Simulation summary

Within PBE, ZnGeN2 (R3m) is found to have an a of 3.221 Å, a c-axis lattice parameter of 15.97 Å, a volumetric mass density of 5.764 g cm⁻³ and a mean nearest-neighbour (NN) spacing of 1.893 Å.
Experiment gives WGe2 (I4/mmm) a = 3.32, c = 8.192 Å (β, MoSi2 type, synthesised at high pressure) and a density of 12.1 g/cm³ (MoSi2 type, X-ray density, Ge-rich limit of homogeneity range, X-ray powder diffraction). Within PBEsol, WGe2 (I4/mmm) is found to have an a of 3.306 Å, a c-axis lattice parameter of 8.196 Å, a volumetric mass density of 12.20 g cm⁻³, a mean nearest-neighbour (NN) spacing of 2.676 Å, a smallest first-neighbour distance of tungsten of 2.692 Å and a longest W bond length in the first coordination shell of 2.764 Å.
VTaO₄ (vanadium tantalum oxide) (Cmmm) (at 15 GPa) was studied in PBEsol, where its a equals 6.439 Å, its cell length b equals 6.514 Å, its c-axis lattice parameter equals 2.943 Å, its volumetric mass density equals 7.962 g cm⁻³ and its mean nearest-neighbour (NN) spacing equals 1.939 Å.
Ga8P3NAs4 (R3m) (+1.5% biaxial strain in the (0001) plane) was studied in PBEsol, where its a equals 7.796 Å, its c-axis lattice parameter equals 18.74 Å, its volumetric mass density equals 4.869 g cm⁻³, its mean nearest-neighbour (NN) spacing equals 2.274 Å, its smallest first-neighbour distance of arsenic equals 2.397 Å and its longest As bond length in the first coordination shell equals 2.476 Å.
Within PBE, Li₂MnCoP₂ (lithium manganese cobalt phosphide) (P4̄m2) (under biaxial strain of -1% in the (001) plane) is found to have an a of 3.668 Å, a c-axis lattice parameter of 5.928 Å, a volumetric mass density of 3.950 g cm⁻³, a mean nearest-neighbour (NN) spacing of 2.352 Å, a smallest first-neighbour distance of lithium of 2.615 Å and a longest Li bond length in the first coordination shell of 2.758 Å.
Within PBEsol, a free-standing 2D crystal of RuFeBr₆ (ruthenium iron bromide) (remark: doubtful) is found to have an a of 6.352 Å, a mean nearest-neighbour (NN) spacing of 2.475 Å, a thickness excluding van der Waals radii of 2.834 Å, a smallest first-neighbour distance of bromine of 2.469 Å and a longest Br bond length in the first coordination shell of 2.515 Å.
Within PBE, GaAlSbBi (P3m1) is found to have an a of 4.460 Å, a c-axis lattice parameter of 7.355 Å, a volumetric mass density of 5.600 g cm⁻³, a mean nearest-neighbour (NN) spacing of 2.727 Å, a smallest first-neighbour distance of bismuth of 2.752 Å and a longest Bi bond length in the first coordination shell of 2.786 Å.
WMoN2 (P-3m1) (-2% biaxial strain in the (0001) plane) was studied in PBEsol, where its a equals 2.775 Å, its c-axis lattice parameter equals 5.768 Å, its volumetric mass density equals 13.29 g cm⁻³, its mean nearest-neighbour (NN) spacing equals 2.154 Å, its smallest first-neighbour distance of molybdenum equals 2.157 Å and its longest Mo bond length in the first coordination shell equals 2.157 Å.